Computed values

formula & functional & remark & formation energy of the Cu vacancy [eV] & formation energy of the Cu self-interstitial [eV] \\
\hline
Cu self-diffusion along the Σ13 (431)[-111] symmetric tilt grain boundary in fcc Cu & PBEsol & the same calculation in r2SCAN missed its lab check & 0.18 & 0.14 \\